First-principles data

* p(2×2)-O/Ir(111) (0.25 ML, fcc hollow), surface Ir atom (bonded to 9 Ir, and to 2 C of the adsorbate; 1.1 Å below the adsorbate-free surface's top heavy atom; one of 2 alike) beside the adsorbed product of the step RuCp2 → Ru(C5H5)* + C5H5*, surface coverage 0.98 nm⁻²: r2SCAN ΔSCF on r2SCAN+rVV10 geometries (remark: its lab check passed, but had no case like this; the product may have lower forms) BE(Ir 4f7/2) relative to the Fermi edge with single-line experimental calibration 60.58 eV, Ir 4f7/2 binding energy shift relative to the substrate peak -0.23 eV, Ir 4f7/2 core-level shift excluding final-state screening, relative to the same line of the substrate -0.43 eV, final-state relaxation term in BE(Ir 4f7/2) − BE(substrate Ir 4f7/2) 0.20 eV